Computed values

- Sn4S7Se (space group Pm): r²SCAN+D3(BJ) a-axis lattice constant 6.370 Å, b 3.681 Å, c-axis lattice parameter 11.98 Å
- Ti2Co2NiSi4 (space group P3m1): SevenNet-l3i5 (machine-learned potential) lowest ω_opt(Γ) (< 0 if imaginary) 91.42 cm⁻¹
- FeCoB2(100) (space group Pmn21), 6.0 Å slab: GGA-PBE DOS near E_F (about ±0.2 eV) 0.632 states/eV per atom, spin polarization ratio near the Fermi energy -44.65 %, largest single-site spin moment (m_max) 1.902 μB
- Ga3As2Sb (space group Cc), (010) surface, 7.1 Å film: BLYP (remark: doubtful: it includes the strain energy of another functional's geometry) specific surface energy 0.29 J/m2
- Al, thin film exposing the (001) face, thickness ~10 Å, Ag replacing the outermost Al atoms: PBEsol+SOC workfunction 4.43 eV
- ZrTiSi4 (space group Amm2): GGA-PBEsol DOS near E_F (about ±0.4 eV) 0.287 states/eV per atom
- anti-CdI2-type Ag2F, H on the F site (H_F), doped with 11.1% hydrogen: rev-vdW-DF2 DOS near E_F (about ±0.4 eV) 0.125 states/eV per atom
- hcp Y (space group P63/mmc), (10-10) surface, 12.5 Å film: DFT-LDA (remark: doubtful: it includes the strain energy of another functional's geometry) specific surface energy 1.07 J/m2
- CsCl-type RuAl(110), 6.4 Å slab: GGA-PBEsol (remark: doubtful: it includes the strain energy of another functional's geometry) specific surface energy 2.53 J/m2
- tetragonal HfO2: HSE06@PBE calculated bandgap energy 6.48 eV [experiment: HfO2 (monoclinic, P21/c): band gap = 5.7 eV]
- FeMn (space group Pm-3m): SevenNet-0 (machine-learned potential) average volume per atom 11.2 Å³ per atom
- GeBi2Se4 (space group R3m), sheet, 1 layer: rev-vdW-DF2 calculated bandgap energy 0.00 eV
- tetragonal WSi2(101), 9.0 Å slab: DFT-LDA (remark: doubtful: it includes the strain energy of another functional's geometry) specific surface energy 2.49 J/m2
- Ga2AlP2As (space group P3m1), Sn on the P site (Sn_P) (next to 1 Al and 3 Ga), doped with 25% tin: B3LYP calculated E_gap (HOMO-LUMO) 0.000 eV
- TaW2 (space group P-3m1), (10-10) surface, 3.9 Å film: revPBE (remark: doubtful: it includes the strain energy of another functional's geometry) specific surface energy 3.21 J/m2
- PbSn2SSe2(10-10) (space group P-3m1), 3.6 Å slab: HSE ionisation energy 4.79 eV